According to DFT (r2SCAN), a (100) slab of BaPdO3 in No. 12 (4.9 Å thick) has an ionization potential of 3.7 eV.

At the r2SCAN+D3(BJ) level, a 2D slab of Hf3S2SeTe3 in No. 146 (4L) shows an ionization potential of 4.8 eV.

At the r2SCAN+D3(BJ)-ATM level, a (11-20) slab of CdHg3Te4 in No. 160 (9.2 Å thick) (remark: doubtful: the cells may differ in a second way, such as a distortion that only some of them made, so their differences needn't come from the stated change) shows an ionization potential of 5.2 eV.

According to DFT (r2SCAN), a sheet of Pt4S3Se5 in Pm (2 layers) (remark: doubtful) has an ionization potential of 5.3 eV.

According to optPBE-vdW, a (100) slab of AgSbS2 in No. 62 (15.4 Å thick) has an ionization potential of 5.7 eV.

At the DFT (PBEsol) level, a (110) slab of Na2Tl3Br5 in No. 12 (8.4 Å thick) shows an ionization potential of 5.5 eV.

According to DFT (r2SCAN), the (010) surface of Li5ReN4 in Pmmn (6.7 Å film) has an ionization potential of 4.1 eV.

At the DFT (r2SCAN) level, a (010) slab of Sr2ZnPBi in No. 11 (6.7 Å thick) shows an ionization potential of 3.9 eV.

According to r2SCAN+rVV10, a (11-20) slab of ULa2O6 in No. 164 (7.8 Å thick) has an ionization potential of 5.0 eV.

At the hybrid DFT (HSE06) level, a Te dopant on a S site (site 1 of 3) in a sheet of Pt2S3Se (8.33% Te doping) (remark: doubtful) shows an ionization potential of 6.4 eV.

According to vdW-DF-C09, a (010) slab of ZnSnPSb in No. 9 (4.2 Å thick) has an ionization potential of 4.9 eV.

At the DFT (LDA) level, a (110) slab of Mg2Nb2O7 in No. 12 (15.5 Å thick) shows an ionization potential of 7.5 eV.

At the AM05 level, a (110) slab of BaPdS2 in No. 63 (17.0 Å thick) shows an ionization potential of 3.1 eV.

At the N12 level, a (11-20) slab of TlGeSbBr6 in No. 149 (3.6 Å thick) shows an ionization potential of 6.1 eV.

At the HISS level, a (001) film of CaMgS2 (about 8 Å thick (on the ordered crystal's own axes), with Cd for the outermost Mg) shows an ionization potential of 6.1 eV.

According to DFT (r2SCAN), a (010) slab of SrSO3 in No. 11 (5.3 Å thick) has an ionization potential of 6.1 eV.

At the HISS level, the (11-20) surface of CdZn3Se2Te2 in R3m (4.2 Å film) shows an ionization potential of 6.4 eV.

According to DFT (r2SCAN), a (11-20) slab of MgZn2O3 in No. 164 (9.0 Å thick) has an ionization potential of 5.1 eV.

At the r2SCAN+rVV10 level, a (100) slab of CsCo3O6 in No. 12 (9.4 Å thick) shows an ionization potential of 5.5 eV.

At the HSEsol level, a (110) slab of Ba2TbSbO6 in No. 225 (6.0 Å thick) shows an ionization potential of 5.8 eV.

At the HISS level, a (11-20) slab of CoOsF6 in No. 148 (5.2 Å thick) shows an ionization potential of 9.3 eV.

At the DFT (PBEsol) level, a (100) slab of matlockite-type GdOCl (3.9 Å thick) shows an ionization potential of 6.9 eV.

At the DFT (r2SCAN) level, the (110) surface of K2Li2SnTe4 in Fmm2 (4.3 Å film) shows an ionization potential of 5.5 eV.

According to HSE06+D3, a 2D slab of ZrBrCl in No. 11 (1-layer) has an ionization potential of 4.9 eV.